Calculated properties

compound; symmetry; theory; ΔE relative to P4̄2m [meV per atom]
MgAl₂Se₄; #166; PET-OMat-S+D3(BJ) (machine-learned potential); 2.86